Computed values

We ran PET-OMat-S (machine-learned potential) on rock-salt GaP in Fm-3m and found that its total energy per atom referenced to the zinc-blende (B3) structure is 410.6 meV/atom.